Relaxed structures from a DFT study of Ga at the coincidence interface of Mo(110) with Ti-terminated TiN(111)

They can include metastable forms and reference structures, such as a clean host or a free molecule. Learned potentials proposed many of the starting structures, and made any amorphous part.

A periodic cell (GaMo83N39Ti52), relaxed in r2SCAN with the first 40 atoms held:
175
Lattice="7.2762 2.5725 0 -1.819 12.8626 0 1.4082 1.3979 23.1221" pbc="T T T"
N 3.259 3.461 18.85
N 6.189 3.461 18.849
N 0.016 13.747 18.849
N 1.681 6.017 18.855
N 4.643 6.024 18.851
N 7.595 6.029 18.851
N 3.031 8.578 18.867
N 5.992 8.583 18.862
N 7.358 11.148 18.868
N 1.496 11.155 18.86
N 4.421 11.15 18.865
N 2.935 13.741 18.851
N 5.852 13.734 18.855
Ti 1.846 2.611 20.042
Ti 4.768 2.605 20.049
Ti 3.209 5.189 20.025
Ti 6.176 5.189 20.032
Ti 1.546 7.737 20.031
Ti 4.521 7.745 20.024
Ti 7.502 7.755 20.022
Ti 2.92 10.304 20.05
Ti 5.861 10.306 20.041
Ti -0.001 10.304 20.053
Ti 1.472 12.885 20.053
Ti 4.369 12.88 20.054
Ti 5.852 15.462 20.052
Mo 3.229 3.897 22.427
Mo 5.931 3.897 22.409
Mo 2.426 6.517 22.389
Mo 5.132 6.501 22.402
Mo 7.82 6.482 22.423
Mo 1.534 9.121 22.399
Mo 4.26 9.118 22.399
Mo 6.982 9.105 22.392
Mo 0.562 11.66 22.371
Mo 3.323 11.675 22.378
Mo 6.073 11.687 22.39
Mo -0.437 14.193 22.389
Mo 2.311 14.204 22.375
Mo 5.072 14.217 22.37
Mo 0.952 1.24 1.494
Mo 0.051 3.821 1.528
Mo 2.772 3.818 1.519
Mo 5.498 3.817 1.509
Mo 1.891 6.393 1.512
Mo 4.608 6.393 1.52
Mo 0.977 8.971 1.474
Mo 3.711 8.969 1.486
Mo 6.442 8.964 1.494
Mo 0.048 11.539 1.472
Mo 2.782 11.545 1.465
Mo 5.517 11.544 1.471
Mo 1.862 14.106 1.488
Mo 4.592 14.108 1.474
Mo 1.871 2.533 3.731
Mo 4.597 2.529 3.717
Mo 0.96 5.105 3.73
Mo 3.692 5.103 3.732
Mo 6.419 5.1 3.725
Mo 0.054 7.68 3.713
Mo 2.781 7.678 3.72
Mo 5.508 7.679 3.733
Mo 1.878 10.248 3.708
Mo -0.853 10.25 3.7
Mo 4.604 10.253 3.703
Mo 0.958 12.822 3.707
Mo 3.692 12.822 3.704
Mo 5.503 15.396 3.716
Mo 1.866 6.389 5.948
Mo 0.957 8.961 5.939
Mo 3.691 8.959 5.947
Mo 6.413 8.965 5.946
Mo 0.05 11.536 5.942
Mo 2.778 11.535 5.938
Mo 5.514 11.527 5.95
Mo 4.603 14.109 5.944
Mo 0.963 1.247 5.96
Mo 0.048 3.818 5.963
Mo 2.78 3.816 5.959
Mo 5.502 3.83 5.977
Mo 4.599 6.391 5.96
Mo 1.877 14.11 5.952
Mo 4.585 10.25 8.142
Mo -0.849 10.253 8.149
Mo 1.873 10.253 8.138
Mo 1.874 2.523 8.191
Mo 4.613 2.531 8.186
Mo 0.926 5.079 8.16
Mo 3.65 5.114 8.216
Mo 6.417 5.097 8.204
Mo 0.058 7.654 8.198
Mo 2.761 7.684 8.164
Mo 5.485 7.676 8.185
Mo 0.972 12.83 8.171
Mo 3.704 12.829 8.16
Mo 5.52 15.399 8.181
Mo 1.011 1.271 10.409
Mo 2.791 3.784 10.393
Mo 5.544 3.838 10.411
Ga 1.781 6.315 10.445
Mo 4.553 6.346 10.392
Mo 7.311 6.412 10.407
Mo 3.58 8.898 10.397
Mo 6.295 8.933 10.388
Mo 0.871 8.97 10.405
Mo 5.461 11.534 10.38
Mo 0.112 11.581 10.36
Mo 2.799 11.555 10.356
Mo 1.951 14.137 10.395
Mo 4.681 14.145 10.381
Ti 1.813 2.603 12.722
Ti 4.709 2.593 12.727
Ti 3.278 5.18 12.71
Ti 6.191 5.175 12.727
Ti 1.705 7.763 12.746
Ti 0.042 10.296 12.75
Ti 1.423 12.875 12.734
Ti 4.362 12.869 12.746
Ti 5.788 15.452 12.727
Ti 0.333 5.18 12.75
Ti 4.682 7.755 12.751
Ti 3.031 10.302 12.757
Ti 6.011 10.316 12.766
N 3.26 1.738 13.928
N 1.779 4.326 13.918
N 4.699 4.324 13.918
N 7.618 4.318 13.925
N 0.233 6.907 13.91
N 3.188 6.91 13.903
N 6.128 6.902 13.916
N 1.58 9.459 13.923
N 4.546 9.47 13.918
N 0.011 12.021 13.931
N 2.948 12.022 13.929
N 5.897 12.032 13.932
N 4.36 14.596 13.931
Ti 3.225 3.465 15.122
Ti 6.154 3.457 15.126
Ti 1.708 6.05 15.123
Ti 4.64 6.043 15.12
Ti 7.573 6.04 15.129
Ti 0.144 8.605 15.136
Ti 3.094 8.613 15.134
Ti 6.044 8.617 15.133
Ti 1.516 11.171 15.132
Ti 4.467 11.172 15.139
Ti -0.018 13.746 15.123
Ti 2.912 13.74 15.125
Ti 5.849 13.741 15.128
N 1.795 2.599 16.383
N 4.721 2.598 16.386
N 3.2 5.172 16.377
N 6.137 5.172 16.38
N 1.633 7.74 16.388
N 4.584 7.742 16.385
N 7.535 7.743 16.381
N 0.068 10.311 16.398
N 3.01 10.312 16.397
N 5.958 10.314 16.397
N 1.479 12.884 16.394
N 4.409 12.885 16.397
N 5.828 15.459 16.391
Ti 1.749 4.311 17.646
Ti 4.694 4.315 17.649
Ti 3.122 6.874 17.642
Ti 6.075 6.88 17.644
Ti 1.564 9.437 17.648
Ti 4.503 9.439 17.649
Ti 7.449 9.442 17.643
Ti 7.633 4.314 17.654
Ti 0.048 12.021 17.652
Ti 2.975 12.015 17.651
Ti 5.905 12.014 17.652
Ti 1.471 14.602 17.655
Ti 4.398 14.599 17.654

A periodic cell (GaMo83N39Ti52), relaxed in r2SCAN with the first 40 atoms held:
175
Lattice="7.2762 2.5725 0 -1.819 12.8626 0 1.4082 1.3979 23.1221" pbc="T T T"
N 3.259 3.461 18.85
N 6.189 3.461 18.849
N 0.016 13.747 18.849
N 1.681 6.017 18.855
N 4.643 6.024 18.851
N 7.595 6.029 18.851
N 3.031 8.578 18.867
N 5.992 8.583 18.862
N 7.358 11.148 18.868
N 1.496 11.155 18.86
N 4.421 11.15 18.865
N 2.935 13.741 18.851
N 5.852 13.734 18.855
Ti 1.846 2.611 20.042
Ti 4.768 2.605 20.049
Ti 3.209 5.189 20.025
Ti 6.176 5.189 20.032
Ti 1.546 7.737 20.031
Ti 4.521 7.745 20.024
Ti 7.502 7.755 20.022
Ti 2.92 10.304 20.05
Ti 5.861 10.306 20.041
Ti -0.001 10.304 20.053
Ti 1.472 12.885 20.053
Ti 4.369 12.88 20.054
Ti 5.852 15.462 20.052
Mo 3.229 3.897 22.427
Mo 5.931 3.897 22.409
Mo 2.426 6.517 22.389
Mo 5.132 6.501 22.402
Mo 7.82 6.482 22.423
Mo 1.534 9.121 22.399
Mo 4.26 9.118 22.399
Mo 6.982 9.105 22.392
Mo 0.562 11.66 22.371
Mo 3.323 11.675 22.378
Mo 6.073 11.687 22.39
Mo -0.437 14.193 22.389
Mo 2.311 14.204 22.375
Mo 5.072 14.217 22.37
Mo 0.957 1.242 1.497
Mo 0.055 3.821 1.523
Mo 2.776 3.82 1.521
Mo 5.502 3.817 1.506
Mo 1.897 6.391 1.509
Mo 4.616 6.394 1.523
Mo 0.981 8.971 1.476
Mo 3.716 8.969 1.482
Mo 6.447 8.967 1.498
Mo 0.053 11.541 1.467
Mo 2.787 11.543 1.47
Mo 5.522 11.547 1.467
Mo 1.868 14.105 1.483
Mo 4.597 14.11 1.478
Mo 1.879 2.529 3.721
Mo 4.605 2.534 3.724
Mo 0.972 5.107 3.736
Mo 3.701 5.104 3.732
Mo 6.431 5.103 3.731
Mo 0.064 7.683 3.707
Mo 2.79 7.681 3.718
Mo 5.518 7.679 3.725
Mo 4.616 10.25 3.711
Mo -0.843 10.251 3.702
Mo 1.886 10.252 3.702
Mo 0.966 12.824 3.709
Mo 3.7 12.822 3.702
Mo 5.514 15.393 3.711
Mo 3.7 8.962 5.942
Mo 0.067 11.539 5.939
Mo 2.79 11.539 5.938
Mo 5.52 11.536 5.937
Mo 4.619 14.112 5.946
Mo 0.973 1.258 5.971
Mo 0.067 3.819 5.962
Mo 2.792 3.819 5.964
Mo 5.526 3.817 5.957
Mo 1.878 6.394 5.951
Mo 4.608 6.39 5.951
Mo 0.981 8.954 5.952
Mo 6.434 8.961 5.951
Mo 1.889 14.112 5.953
Mo -0.827 10.255 8.15
Mo 1.891 10.252 8.143
Mo 4.609 10.252 8.139
Mo 1.895 2.526 8.2
Mo 4.625 2.53 8.187
Mo 0.962 5.103 8.193
Mo 3.68 5.082 8.163
Mo 6.408 5.116 8.218
Mo 0.048 7.679 8.154
Mo 2.8 7.656 8.208
Mo 5.513 7.685 8.165
Mo 0.992 12.83 8.172
Mo 3.72 12.829 8.162
Mo 5.542 15.398 8.178
Mo 1.053 1.28 10.41
Mo 5.578 3.796 10.399
Mo 2.818 3.859 10.414
Ga 4.558 6.319 10.441
Mo 1.78 6.363 10.392
Mo 7.33 6.354 10.396
Mo 0.905 8.944 10.397
Mo 6.32 8.883 10.387
Mo 3.613 8.958 10.404
Mo 5.508 11.538 10.373
Mo 0.14 11.575 10.364
Mo 2.83 11.577 10.355
Mo 1.964 14.147 10.4
Mo 4.707 14.145 10.379
Ti 1.814 2.599 12.726
Ti 4.711 2.6 12.722
Ti 0.34 5.182 12.738
Ti 6.186 5.181 12.711
Ti 4.654 7.767 12.738
Ti 1.423 12.876 12.732
Ti 4.355 12.87 12.742
Ti 5.79 15.452 12.728
Ti 3.254 5.18 12.752
Ti 1.691 7.755 12.771
Ti 0.036 10.296 12.755
Ti 3.01 10.3 12.753
Ti 6.005 10.309 12.753
N 3.257 1.741 13.927
N 1.777 4.327 13.918
N 4.698 4.322 13.922
N 7.614 4.32 13.922
N 0.223 6.902 13.917
N 3.175 6.911 13.907
N 6.12 6.911 13.905
N 1.57 9.467 13.932
N 4.536 9.465 13.917
N 0.008 12.023 13.932
N 2.943 12.024 13.931
N 5.889 12.025 13.929
N 4.359 14.597 13.93
Ti 3.221 3.463 15.129
Ti 6.146 3.461 15.121
Ti 1.705 6.045 15.13
Ti 4.639 6.049 15.122
Ti 7.571 6.043 15.121
Ti 0.135 8.605 15.143
Ti 3.088 8.608 15.134
Ti 6.037 8.617 15.132
Ti 1.512 11.17 15.132
Ti 4.459 11.175 15.136
Ti -0.018 13.743 15.126
Ti 2.91 13.743 15.123
Ti 5.844 13.741 15.128
N 1.791 2.6 16.383
N 4.721 2.599 16.386
N 3.2 5.172 16.381
N 6.135 5.173 16.378
N 1.628 7.742 16.394
N 4.58 7.741 16.385
N 7.529 7.743 16.384
N 0.065 10.313 16.399
N 3.006 10.312 16.397
N 5.953 10.312 16.395
N 1.476 12.886 16.394
N 4.406 12.884 16.396
N 5.826 15.46 16.388
Ti 1.747 4.312 17.648
Ti 3.121 6.875 17.643
Ti 6.072 6.878 17.644
Ti 4.502 9.437 17.646
Ti 7.447 9.441 17.646
Ti 4.693 4.314 17.65
Ti 7.631 4.316 17.652
Ti 1.562 9.44 17.651
Ti 0.046 12.022 17.653
Ti 2.973 12.017 17.652
Ti 5.903 12.012 17.651
Ti 1.469 14.604 17.655
Ti 4.398 14.598 17.654

A periodic cell (GaMo83N39Ti52), relaxed in r2SCAN with the first 40 atoms held:
175
Lattice="7.2762 2.5725 0 -1.819 12.8626 0 1.4082 1.3979 23.1221" pbc="T T T"
N 3.259 3.461 18.85
N 6.189 3.461 18.849
N 0.016 13.747 18.849
N 1.681 6.017 18.855
N 4.643 6.024 18.851
N 7.595 6.029 18.851
N 3.031 8.578 18.867
N 5.992 8.583 18.862
N 7.358 11.148 18.868
N 1.496 11.155 18.86
N 4.421 11.15 18.865
N 2.935 13.741 18.851
N 5.852 13.734 18.855
Ti 1.846 2.611 20.042
Ti 4.768 2.605 20.049
Ti 3.209 5.189 20.025
Ti 6.176 5.189 20.032
Ti 1.546 7.737 20.031
Ti 4.521 7.745 20.024
Ti 7.502 7.755 20.022
Ti 2.92 10.304 20.05
Ti 5.861 10.306 20.041
Ti -0.001 10.304 20.053
Ti 1.472 12.885 20.053
Ti 4.369 12.88 20.054
Ti 5.852 15.462 20.052
Mo 3.229 3.897 22.427
Mo 5.931 3.897 22.409
Mo 2.426 6.517 22.389
Mo 5.132 6.501 22.402
Mo 7.82 6.482 22.423
Mo 1.534 9.121 22.399
Mo 4.26 9.118 22.399
Mo 6.982 9.105 22.392
Mo 0.562 11.66 22.371
Mo 3.323 11.675 22.378
Mo 6.073 11.687 22.39
Mo -0.437 14.193 22.389
Mo 2.311 14.204 22.375
Mo 5.072 14.217 22.37
Mo 0.944 1.241 1.499
Mo 0.045 3.818 1.526
Mo 2.767 3.818 1.521
Mo 5.492 3.814 1.505
Mo 1.882 6.391 1.508
Mo 4.603 6.392 1.525
Mo 0.972 8.97 1.478
Mo 3.705 8.966 1.482
Mo 6.436 8.965 1.497
Mo 0.042 11.54 1.467
Mo 2.776 11.542 1.468
Mo 5.512 11.544 1.469
Mo 1.856 14.102 1.484
Mo 4.587 14.106 1.478
Mo 1.86 2.526 3.724
Mo 4.585 2.531 3.722
Mo 0.95 5.103 3.73
Mo 3.678 5.099 3.726
Mo 6.409 5.103 3.734
Mo 0.043 7.677 3.714
Mo 2.769 7.677 3.726
Mo 5.494 7.677 3.726
Mo -0.862 10.246 3.705
Mo 1.865 10.251 3.7
Mo 4.592 10.25 3.708
Mo 0.949 12.821 3.709
Mo 3.681 12.821 3.702
Mo 5.493 15.393 3.714
Mo 0.945 8.958 5.941
Mo 3.669 8.963 5.942
Mo 6.398 8.959 5.944
Mo 0.034 11.533 5.941
Mo 5.486 11.533 5.939
Mo 4.585 14.106 5.948
Mo 0.949 1.244 5.958
Mo 0.033 3.813 5.958
Mo 2.754 3.827 5.978
Mo 5.49 3.817 5.965
Mo 1.853 6.389 5.956
Mo 4.578 6.388 5.959
Mo 2.768 11.526 5.95
Mo 1.859 14.106 5.95
Mo 1.845 10.249 8.137
Mo -0.867 10.253 8.146
Mo 1.859 2.526 8.191
Mo 4.588 2.531 8.19
Mo 0.891 5.111 8.21
Mo 3.658 5.096 8.203
Mo 6.394 5.089 8.192
Mo 5.447 7.648 8.155
Mo 0.01 7.68 8.158
Mo 2.73 7.674 8.175
Mo 4.593 10.223 8.187
Mo 0.953 12.829 8.169
Mo 3.678 12.826 8.158
Mo 5.499 15.398 8.181
Mo 0.998 1.261 10.405
Mo 2.755 3.824 10.409
Mo 5.506 3.83 10.413
Mo 1.779 6.34 10.39
Mo 7.282 6.344 10.384
Mo 4.533 6.394 10.399
Mo 0.836 8.908 10.403
Mo 3.528 8.934 10.385
Ga 6.281 8.889 10.445
Mo 0.083 11.563 10.358
Mo 2.747 11.552 10.36
Mo 5.413 11.556 10.39
Mo 1.924 14.139 10.396
Mo 4.653 14.15 10.377
Ti 1.812 2.595 12.726
Ti 4.706 2.592 12.726
Ti 0.363 5.175 12.712
Ti 3.286 5.176 12.729
Ti 6.19 5.176 12.722
Ti 1.43 12.871 12.736
Ti 4.369 12.87 12.743
Ti 5.787 15.449 12.73
Ti 4.679 7.75 12.751
Ti 1.742 7.754 12.765
Ti 0.063 10.297 12.758
Ti 3.051 10.304 12.758
Ti 6.028 10.325 12.753
N 3.261 1.736 13.93
N 1.782 4.327 13.914
N 4.704 4.321 13.922
N 7.621 4.314 13.926
N 0.251 6.907 13.902
N 3.198 6.902 13.916
N 6.132 6.901 13.915
N 1.594 9.466 13.924
N 4.561 9.474 13.914
N 0.017 12.02 13.931
N 2.957 12.025 13.93
N 5.908 12.025 13.928
N 4.363 14.593 13.932
Ti 3.231 3.461 15.128
Ti 6.154 3.458 15.124
Ti 1.706 6.043 15.121
Ti 4.646 6.043 15.13
Ti 7.579 6.04 15.123
Ti 0.152 8.604 15.137
Ti 3.107 8.615 15.136
Ti 6.051 8.62 15.124
Ti 1.526 11.167 15.134
Ti 4.476 11.174 15.133
Ti -0.015 13.741 15.124
Ti 2.917 13.74 15.126
Ti 5.855 13.741 15.129
N 1.795 2.598 16.384
N 4.723 2.597 16.389
N 3.203 5.17 16.38
N 6.142 5.17 16.381
N 1.64 7.741 16.389
N 4.592 7.742 16.384
N 7.537 7.743 16.378
N 0.073 10.311 16.397
N 3.016 10.313 16.399
N 5.964 10.311 16.392
N 1.481 12.885 16.395
N 4.412 12.883 16.397
N 5.83 15.458 16.391
Ti 1.75 4.312 17.645
Ti 3.125 6.874 17.642
Ti 6.077 6.879 17.642
Ti 4.506 9.438 17.645
Ti 7.451 9.44 17.643
Ti 5.908 12.012 17.65
Ti 4.696 4.313 17.653
Ti 7.634 4.314 17.655
Ti 1.565 9.439 17.651
Ti 0.05 12.02 17.653
Ti 2.977 12.017 17.652
Ti 1.471 14.603 17.655
Ti 4.399 14.597 17.653

A periodic cell (GaMo83N39Ti52), relaxed in r2SCAN with the first 40 atoms held:
175
Lattice="7.2762 2.5725 0 -1.819 12.8626 0 1.4082 1.3979 23.1221" pbc="T T T"
N 3.259 3.461 18.85
N 6.189 3.461 18.849
N 0.016 13.747 18.849
N 1.681 6.017 18.855
N 4.643 6.024 18.851
N 7.595 6.029 18.851
N 3.031 8.578 18.867
N 5.992 8.583 18.862
N 7.358 11.148 18.868
N 1.496 11.155 18.86
N 4.421 11.15 18.865
N 2.935 13.741 18.851
N 5.852 13.734 18.855
Ti 1.846 2.611 20.042
Ti 4.768 2.605 20.049
Ti 3.209 5.189 20.025
Ti 6.176 5.189 20.032
Ti 1.546 7.737 20.031
Ti 4.521 7.745 20.024
Ti 7.502 7.755 20.022
Ti 2.92 10.304 20.05
Ti 5.861 10.306 20.041
Ti -0.001 10.304 20.053
Ti 1.472 12.885 20.053
Ti 4.369 12.88 20.054
Ti 5.852 15.462 20.052
Mo 3.229 3.897 22.427
Mo 5.931 3.897 22.409
Mo 2.426 6.517 22.389
Mo 5.132 6.501 22.402
Mo 7.82 6.482 22.423
Mo 1.534 9.121 22.399
Mo 4.26 9.118 22.399
Mo 6.982 9.105 22.392
Mo 0.562 11.66 22.371
Mo 3.323 11.675 22.378
Mo 6.073 11.687 22.39
Mo -0.437 14.193 22.389
Mo 2.311 14.204 22.375
Mo 5.072 14.217 22.37
Mo 0.959 1.243 1.495
Mo 0.061 3.822 1.526
Mo 2.778 3.82 1.516
Mo 5.504 3.818 1.509
Mo 1.9 6.394 1.512
Mo 4.621 6.392 1.521
Mo 0.984 8.974 1.471
Mo 3.718 8.969 1.484
Mo 6.45 8.967 1.494
Mo 0.055 11.543 1.472
Mo 2.79 11.545 1.465
Mo 5.526 11.545 1.472
Mo 1.87 14.107 1.486
Mo 4.601 14.109 1.473
Mo 1.887 2.531 3.726
Mo 4.611 2.531 3.715
Mo 0.978 5.106 3.729
Mo 3.708 5.106 3.737
Mo 6.436 5.104 3.732
Mo 0.072 7.678 3.715
Mo 2.796 7.684 3.712
Mo 5.523 7.682 3.722
Mo -0.839 10.251 3.7
Mo 1.892 10.252 3.704
Mo 4.62 10.254 3.704
Mo 0.973 12.822 3.703
Mo 3.704 12.825 3.703
Mo 5.518 15.399 3.717
Mo 0.983 8.963 5.939
Mo 6.437 8.964 5.944
Mo 0.076 11.542 5.94
Mo 2.801 11.541 5.934
Mo 5.526 11.54 5.936
Mo 4.626 14.114 5.946
Mo 0.991 1.246 5.952
Mo 0.069 3.819 5.952
Mo 2.807 3.82 5.963
Mo 5.532 3.82 5.963
Mo 1.893 6.39 5.955
Mo 4.613 6.395 5.956
Mo 3.719 8.954 5.955
Mo 1.894 14.122 5.963
Mo 0.06 7.681 8.146
Mo 1.904 10.255 8.139
Mo 4.62 10.252 8.142
Mo 1.881 2.547 8.217
Mo 4.64 2.53 8.194
Mo 0.983 5.114 8.163
Mo 3.709 5.104 8.199
Mo 6.429 5.085 8.163
Mo 2.783 7.681 8.17
Mo 5.537 7.657 8.214
Mo -0.819 10.256 8.15
Mo 1.006 12.829 8.169
Mo 3.732 12.83 8.161
Mo 5.549 15.399 8.18
Mo 1.078 1.238 10.402
Mo 2.829 3.795 10.401
Mo 5.599 3.879 10.418
Mo 1.774 6.301 10.385
Ga 7.329 6.333 10.435
Mo 4.534 6.372 10.4
Mo 0.942 8.95 10.39
Mo 3.631 8.929 10.4
Mo 6.348 8.946 10.396
Mo 0.158 11.576 10.361
Mo 2.848 11.57 10.356
Mo 5.53 11.562 10.368
Mo 2.003 14.155 10.404
Mo 4.715 14.157 10.384
Ti 1.812 2.605 12.716
Ti 4.71 2.595 12.725
Ti 0.32 5.197 12.735
Ti 3.264 5.182 12.729
Ti 1.702 7.745 12.746
Ti 1.424 12.876 12.732
Ti 4.353 12.872 12.741
Ti 5.792 15.459 12.724
Ti 6.165 5.175 12.754
Ti 4.642 7.763 12.769
Ti 0.033 10.293 12.752
Ti 3.006 10.301 12.759
Ti 5.987 10.307 12.755
N 3.254 1.742 13.927
N 1.769 4.336 13.909
N 4.697 4.323 13.92
N 7.615 4.317 13.925
N 0.22 6.899 13.911
N 3.171 6.905 13.917
N 6.112 6.912 13.903
N 1.565 9.459 13.927
N 4.528 9.474 13.927
N 0.008 12.023 13.93
N 2.941 12.026 13.931
N 5.886 12.029 13.93
N 4.357 14.599 13.928
Ti 3.223 3.469 15.122
Ti 6.146 3.458 15.128
Ti 1.702 6.046 15.132
Ti 4.641 6.044 15.127
Ti 7.567 6.046 15.122
Ti 0.131 8.606 15.138
Ti 3.082 8.613 15.143
Ti 6.032 8.61 15.131
Ti 1.508 11.172 15.131
Ti 4.458 11.173 15.136
Ti -0.026 13.747 15.122
Ti 2.91 13.74 15.126
Ti 5.843 13.743 15.125
N 1.79 2.601 16.38
N 4.717 2.599 16.386
N 3.195 5.171 16.383
N 6.136 5.173 16.382
N 1.625 7.741 16.392
N 4.577 7.743 16.39
N 7.527 7.742 16.383
N 0.064 10.311 16.397
N 3.005 10.314 16.399
N 5.952 10.313 16.395
N 1.475 12.887 16.391
N 4.405 12.885 16.396
N 5.827 15.46 16.39
Ti 1.745 4.31 17.648
Ti 3.12 6.874 17.644
Ti 6.072 6.88 17.645
Ti 1.561 9.437 17.649
Ti 4.501 9.44 17.649
Ti 7.446 9.441 17.644
Ti 4.691 4.315 17.651
Ti 7.631 4.315 17.654
Ti 0.047 12.02 17.652
Ti 2.973 12.017 17.651
Ti 5.902 12.015 17.651
Ti 1.469 14.604 17.653
Ti 4.397 14.6 17.653

A periodic cell (GaMo83N39Ti52), relaxed in r2SCAN with the first 40 atoms held:
175
Lattice="7.2762 2.5725 0 -1.819 12.8626 0 1.4082 1.3979 23.1221" pbc="T T T"
N 3.259 3.461 18.85
N 6.189 3.461 18.849
N 0.016 13.747 18.849
N 1.681 6.017 18.855
N 4.643 6.024 18.851
N 7.595 6.029 18.851
N 3.031 8.578 18.867
N 5.992 8.583 18.862
N 7.358 11.148 18.868
N 1.496 11.155 18.86
N 4.421 11.15 18.865
N 2.935 13.741 18.851
N 5.852 13.734 18.855
Ti 1.846 2.611 20.042
Ti 4.768 2.605 20.049
Ti 3.209 5.189 20.025
Ti 6.176 5.189 20.032
Ti 1.546 7.737 20.031
Ti 4.521 7.745 20.024
Ti 7.502 7.755 20.022
Ti 2.92 10.304 20.05
Ti 5.861 10.306 20.041
Ti -0.001 10.304 20.053
Ti 1.472 12.885 20.053
Ti 4.369 12.88 20.054
Ti 5.852 15.462 20.052
Mo 3.229 3.897 22.427
Mo 5.931 3.897 22.409
Mo 2.426 6.517 22.389
Mo 5.132 6.501 22.402
Mo 7.82 6.482 22.423
Mo 1.534 9.121 22.399
Mo 4.26 9.118 22.399
Mo 6.982 9.105 22.392
Mo 0.562 11.66 22.371
Mo 3.323 11.675 22.378
Mo 6.073 11.687 22.39
Mo -0.437 14.193 22.389
Mo 2.311 14.204 22.375
Mo 5.072 14.217 22.37
Mo 0.959 1.245 1.499
Mo 0.061 3.826 1.524
Mo 2.781 3.823 1.521
Mo 5.505 3.822 1.504
Mo 1.901 6.397 1.508
Mo 4.62 6.399 1.526
Mo 0.984 8.977 1.477
Mo 3.719 8.975 1.481
Mo 6.451 8.972 1.496
Mo 0.058 11.545 1.467
Mo 2.79 11.549 1.469
Mo 5.524 11.552 1.467
Mo 1.871 14.11 1.486
Mo 4.601 14.114 1.478
Mo 1.889 2.541 3.725
Mo 4.615 2.538 3.726
Mo 0.976 5.115 3.729
Mo 3.708 5.113 3.73
Mo 6.44 5.111 3.733
Mo 0.068 7.686 3.707
Mo 2.792 7.691 3.722
Mo 5.522 7.688 3.722
Mo -0.839 10.26 3.708
Mo 1.891 10.26 3.704
Mo 4.619 10.26 3.707
Mo 0.974 12.832 3.711
Mo 3.707 12.833 3.705
Mo 5.523 15.406 3.711
Mo 0.979 8.981 5.94
Mo 3.715 8.977 5.942
Mo 0.075 11.552 5.945
Mo 2.803 11.553 5.933
Mo 5.532 11.55 5.932
Mo 4.628 14.124 5.948
Mo 0.996 1.248 5.976
Mo 0.07 3.831 5.959
Mo 2.799 3.831 5.965
Mo 5.534 3.83 5.966
Mo 1.891 6.405 5.953
Mo 4.62 6.404 5.958
Mo 6.433 8.986 5.961
Mo 1.897 14.125 5.951
Mo 0.062 7.688 8.145
Mo 1.897 10.25 8.135
Mo 3.753 12.872 8.133
Mo 1.897 2.546 8.191
Mo 4.639 2.557 8.19
Mo 0.97 5.113 8.187
Mo 3.707 5.114 8.194
Mo 6.443 5.115 8.196
Mo 2.786 7.687 8.162
Mo 5.519 7.688 8.174
Mo -0.814 10.266 8.166
Mo 4.591 10.287 8.181
Mo 1.039 12.824 8.207
Mo 5.553 15.416 8.193
Mo 1.028 1.26 10.41
Mo 2.78 3.821 10.406
Mo 5.552 3.832 10.413
Mo 1.828 6.37 10.386
Mo 4.564 6.361 10.387
Mo 7.306 6.377 10.399
Mo 3.683 8.946 10.393
Mo 0.98 9 10.392
Mo 6.397 8.954 10.387
Mo 0.145 11.589 10.377
Ga 2.875 11.631 10.389
Mo 5.588 11.566 10.371
Mo 4.694 14.129 10.393
Mo 1.951 14.183 10.383
Ti 1.805 2.598 12.727
Ti 4.704 2.589 12.723
Ti 0.341 5.176 12.735
Ti 3.272 5.175 12.729
Ti 6.183 5.172 12.728
Ti 4.665 7.745 12.742
Ti 3.005 10.281 12.737
Ti 1.405 12.878 12.704
Ti 5.785 15.457 12.733
Ti 1.695 7.739 12.757
Ti 0.025 10.29 12.764
Ti 5.989 10.304 12.762
Ti 4.368 12.881 12.754
N 3.253 1.733 13.922
N 1.774 4.326 13.917
N 4.697 4.319 13.922
N 7.612 4.315 13.929
N 0.218 6.898 13.918
N 3.175 6.903 13.911
N 6.117 6.904 13.913
N 1.569 9.46 13.925
N 4.524 9.468 13.918
N 0.006 12.021 13.931
N 2.936 12.022 13.892
N 5.887 12.026 13.941
N 4.36 14.592 13.933
Ti 3.222 3.462 15.129
Ti 6.145 3.455 15.128
Ti 1.7 6.042 15.133
Ti 4.636 6.041 15.129
Ti 7.57 6.038 15.129
Ti 0.134 8.603 15.14
Ti 3.082 8.609 15.134
Ti 6.03 8.613 15.134
Ti 1.518 11.174 15.12
Ti 4.452 11.172 15.127
Ti -0.02 13.744 15.123
Ti 2.906 13.732 15.114
Ti 5.846 13.739 15.136
N 1.791 2.597 16.384
N 4.718 2.595 16.387
N 3.197 5.167 16.382
N 6.135 5.169 16.381
N 1.627 7.741 16.391
N 4.578 7.741 16.385
N 7.526 7.741 16.382
N 0.067 10.312 16.396
N 3.004 10.312 16.393
N 5.951 10.313 16.392
N 1.475 12.883 16.392
N 4.403 12.883 16.393
N 5.826 15.458 16.391
Ti 1.748 4.31 17.647
Ti 3.122 6.873 17.642
Ti 6.074 6.878 17.645
Ti 1.561 9.438 17.649
Ti 4.5 9.437 17.644
Ti 7.447 9.439 17.645
Ti 2.973 12.017 17.649
Ti 4.692 4.315 17.653
Ti 7.631 4.314 17.654
Ti 0.047 12.02 17.652
Ti 5.902 12.011 17.651
Ti 1.47 14.602 17.652
Ti 4.396 14.597 17.654
